Computed values

Calculations on the (100) surface of PtNi3 [I4/mmm] (9.0 Å film) with optB88-vdW yield a net magnetic moment of 0.60 μB per atom.